tetragonal GaPRu2 [P4/mmm, No. 123]; rev-vdW-DF2; computed band gap: 0.00 eV
scheelite-type barium tungstate, initially C2/c; LDA; formation energy: -2.91 eV/atom [experimental value: formation enthalpy -407.7 kcal/mol (298 K)]
δ-Al3Pd2, pressurized to 4.5 GPa; optB88-vdW; volume: 15.8 Å³/atom
tetragonal Cu2NiSc3 [P4/mmm, No. 123], at the lattice parameters of Sc3NiZn2; LDA; density of states within about 0.2 eV of the Fermi level: 0.794 states/eV per atom